Calculated properties

Crystal; Case; Theory; Remark; Change in adsorption energy from the clean surface (positive if weaker) [eV]
HCHO adsorbed on Ru(0001) precovered with 1.3 cod per nm²; 1.59 nm² cell, cod: 1,5-cyclooctadiene; RPBE//rev-vdW-DF2; "the same calculation in rev-vdW-DF2 missed its lab check on clean surfaces; the clean surface's cell may differ in width"; 0.02